Computed values

- LiTaIrAl [F-43m], (110) slab, 6.5-Å-thick slab: hybrid DFT (HSE06) calculated band gap 0.00 eV
- KNaTeBr6 [P312], (11-20) surface, 14.7 Å film: EV93 ionisation energy 5.75 eV
- gamma-InSe, zinc substituting for selenium (site 2 of 2), 1 of 14 replaced: r²SCAN+rVV10 (remark: doubtful) net μ<sub>spin</sub> per cell 0.250 μB, largest atomic spin magnetic moment 0.018 μB
- VSiO<sub>3</sub> [C2/c], (001) slab, 7.4-Å-thick slab: DFT (PBEsol) (remark: not the ground state) magnetic moment 0.47 Bohr magnetons per atom
- Ag<sub>2</sub>AsS<sub>3</sub> [Imm2], (010) slab, 17.1-Å-thick slab: hybrid DFT (HSE06) calculated band gap 0.00 eV
- orthorhombic FeSi<sub>2</sub>: PBEsol+DMFT largest paramagnetic-state d-shell local moment at long times 0.000 μB, largest unscreened (instantaneous) d-shell local moment 1.553 μB
- Ta3W2Mo3 [Immm], (100) surface, 4.8 Å film: EAM (force field) surface energy per unit area 2.62 J m⁻²
- HfNi2B2 [I4/mmm]: DFT (PBEsol) (remark: without LO-TO splitting) highest Γ-point phonon frequency 718 1/cm